Ag₂NbO₃ (Pma2) | r2SCAN meta-GGA | net magnetic moment μ: 0.00 μB per atom
fluorite-type strontium dichloride(331) surface (Fm3̄m) | r2SCAN meta-GGA | E_surf: 0.29 J m⁻²
LuIrO4 (Cmc21) | r2SCAN meta-GGA (remark: the magnetic order is undecided) | maximum on-site magnetic moment: 0.79 μB | μ0M: 0.00 T | magnitude of the spin polarization at the Fermi level: 0.00 % | lowest energy among non-FM spin configurations, referenced to FM: -2 meV per magnetic atom
CuPdTe₃ (P3̄m1) | r²SCAN+rVV10 | mass density: 7.34 g/cm³ | ΔE vs. competing phases: 15 meV atom⁻¹ | energy of cohesion: 3.44 eV atom⁻¹ | density of states at the Fermi energy: 0.63 per eV per atom